{"compound": "tetragonal SnMg3Se4", "space_group": "I-42m", "method": "r2SCAN meta-GGA", "lattice constant a [Å]": 6.176, "c lattice constant [Å]": 12.15}
{"compound": "tetragonal Sn4Ir4In2Ba(100)", "space_group": "I-42m", "system": "10.6 Å thick film", "method": "r2SCAN+D3(BJ)", "E_vac − EF [eV]": 4.21}
{"compound": "monoclinic NpSeO5", "space_group": "P2_1/m", "system": "2D form, 2-layer stack", "method": "HSE06+D3(BJ)", "remark": "doubtful: the result may owe much to the strain of another method's geometry", "electron affinity χ [eV]": 4.63}
{"compound": "tetragonal Al7Ni4Co3", "space_group": "P4mm", "method": "PET-OMat-S (machine-learned potential)", "single-crystal elastic constant C44 [GPa]": 127.3, "VRH Poisson's ratio": 0.297}
{"compound": "triclinic Pd3Zr2Te10", "space_group": "P-1", "system": "neutral tellurium vacancy (V_Te) (site 5 of 5), supercell of 30 atoms", "method": "r2SCAN-L", "remark": "doubtful: the average over energy may be far from the value at the Fermi level itself, and can even change the other way", "average DOS within approximately ±0.4 eV of the Fermi level [states/eV per atom]": 0.466}
{"compound": "monoclinic PdNi3Ti2Si2Ge2", "space_group": "C2", "method": "PET-OMat-S (machine-learned potential)", "incompressibility [GPa]": 147}
{"compound": "CdS", "space_group": "P42/mnm", "system": "(001) surface, 10.4 Å film", "method": "PET-MAD-S 1.6 (machine-learned potential)", "γ_surf [J m-2]": 0.52}
{"compound": "Fe2CoNi3", "space_group": "Cmmm", "system": "neutral Co-on-Ni antisite (next to 2 Co, 6 Fe and 4 Ni), 36-atom cell, from the pure elements", "method": "DFT (PBEsol)", "formation energy E_f [eV]": 0.14}
{"compound": "tetragonal LuY4P5", "space_group": "I4/m", "method": "SCAN", "computed energy gap [eV]": 0.00}
{"compound": "orthorhombic Y3AsS2(100)", "space_group": "Immm", "system": "7.9 Å thick film", "method": "DFT (PBEsol)", "average DOS within approximately ±0.2 eV of the Fermi level [states/eV per atom]": 0.464}
{"compound": "cubic Ta4Sr3O12", "space_group": "Im-3", "system": "neutral oxygen vacancy (V_O), relative to the pure elements, supercell of 38 atoms", "method": "HSE06 hybrid DFT", "remark": "doubtful: it includes the strain energy of another functional's geometry", "formation energy E_f [eV]": 6.73}
{"compound": "ScSe2", "system": "yttrium-for-scandium substitution (Y_Sc) in a sheet, 1 of 12 replaced", "method": "DFT (PBEsol)", "ΔE_sub [eV]": -0.30}
{"compound": "Cs6Sn2Bi5Sb", "space_group": "P1", "method": "DFT (PBEsol)", "remark": "doubtful: it relaxed to a cell whose proportions differ from the given one's by over 8%", "average DOS within approximately ±0.4 eV of the Fermi level [states/eV per atom]": 0.174, "mixing enthalpy with respect to Cm Cs3SnSb3 and Cm Cs3SnBi3 [meV/atom]": 3.352}
{"compound": "trigonal MoBaSbO6", "space_group": "P312", "system": "neutral native oxygen interstitial (O_i), supercell of 27 atoms", "method": "SCAN+rVV10", "average DOS within approximately ±0.4 eV of the Fermi level [states/eV per atom]": 0.105}
{"compound": "tetragonal PbCs2F2Cl2(100)", "space_group": "I4/mmm", "system": "12.2 Å thick film", "method": "r2SCAN meta-GGA", "γ_surf [J m-2]": 0.21}
{"compound": "beta-Co2As2O7", "space_group": "C2/m", "system": "(110) surface, 5.0 Å film", "method": "r2SCAN+rVV10", "computed energy gap [eV]": 1.39}
{"compound": "tetragonal FeTi4(100)", "space_group": "I4/m", "system": "10.6 Å thick film", "method": "HSE06 hybrid DFT", "E_vac − EF [eV]": 3.85}
{"compound": "orthorhombic PtZrSi2", "space_group": "Cmcm", "method": "DFT (PBEsol)", "remark": "without LO-TO splitting", "top zone-centre optical mode [cm-1]": 475}
{"compound": "monoclinic PdTeO3", "space_group": "P2_1/m", "method": "rVV10", "remark": "without LO-TO splitting", "top zone-centre optical mode [cm-1]": 618}
{"compound": "tetragonal Sn2Sc5Sb", "space_group": "I4/mcm", "system": "neutral scandium vacancy (V_Sc) (14-fold site), supercell of 32 atoms", "method": "r2SCAN meta-GGA", "avg. 1NN radial relaxation around the defect (+ outward, − inward) [Å]": -0.028, "maximum atomic displacement in the host lattice [Å]": 0.095}
{"compound": "kesterite ZnCu2GeS4", "space_group": "I-4", "system": "iridium-for-zinc substitution (Ir_Zn), 1 of 4 replaced", "method": "HSE06 hybrid DFT", "computed highest occupied to lowest unoccupied eigenvalue gap [eV]": 0.000, "M_tot per cell [Bohr magnetons]": 1, "largest single-site spin moment (m_max) [Bohr magnetons]": 0.616}
{"compound": "hexagonal Ga3Nb3Ti7Sb3", "space_group": "P-62m", "system": "neutral gallium on the antimony site (Ga_Sb), relative to the pure elements, supercell of 32 atoms", "method": "HSE06 hybrid DFT", "remark": "doubtful: it includes the strain energy of another functional's geometry", "formation energy E_f [eV]": 0.25}
{"compound": "monoclinic Ga4In2Te5Se", "space_group": "Cm", "system": "2D form, 2-layer stack", "method": "r2SCAN+D3(BJ)+SOC", "remark": "doubtful", "electron affinity χ [eV]": 3.56}
{"compound": "tetragonal Cd4Mg4S4Te3Se", "space_group": "I4/mmm", "method": "DFT (PBEsol)", "incompressibility [GPa]": 67}
{"compound": "tetragonal AlGa3Ba", "space_group": "I4mm", "method": "HSE06 hybrid DFT", "average DOS within approximately ±0.2 eV of the Fermi level [states/eV per atom]": 0.235}
{"compound": "monoclinic La6GeBi2Te3", "space_group": "C2/m", "system": "neutral native bismuth interstitial (Bi_i), supercell of 36 atoms", "method": "HISS", "average DOS within approximately ±0.4 eV of the Fermi level [states/eV per atom]": 0.293}
{"compound": "tetragonal RuMoV6", "space_group": "P4/mmm", "system": "manganese-for-vanadium substitution (Mn_V) (site 1 of 3), 1 of 24 replaced", "method": "r2SCAN meta-GGA", "average DOS within approximately ±0.4 eV of the Fermi level [states/eV per atom]": 0.900}
{"compound": "1T-HfTe2", "method": "r2SCAN+D3(BJ)", "computed energy gap [eV]": 0.00}
{"compound": "hexagonal Sn2GaFe3", "space_group": "P6/mmm", "system": "neutral iron vacancy (V_Fe), supercell of 36 atoms", "method": "r2SCAN+rVV10", "computed highest occupied to lowest unoccupied eigenvalue gap [eV]": 0.000}
{"compound": "tetragonal BiSr3S4(100)", "space_group": "I4/mmm", "system": "15.0 Å thick film", "method": "DFT (PBEsol)", "γ_surf [J m-2]": 0.37}
{"compound": "hexagonal BiSn2Cu3", "space_group": "P6_3/mmc", "system": "germanium-for-tin substitution (Ge_Sn), 1 of 12 replaced", "method": "r2SCAN meta-GGA", "ΔE_sub [eV]": 0.42}
{"compound": "chalcopyrite AlAgS2", "space_group": "I-42d", "system": "iridium-for-aluminum substitution (Ir_Al), 1 of 8 replaced", "method": "PBEsol+SOC", "remark": "doubtful: the moment doesn't fit the electron count, so bands are partly filled on this k-mesh", "M_tot per cell [Bohr magnetons]": 1.841, "largest single-site spin moment (m_max) [Bohr magnetons]": 0.841, "max. abs. orbital moment on a single atom [Bohr magnetons]": 0.298}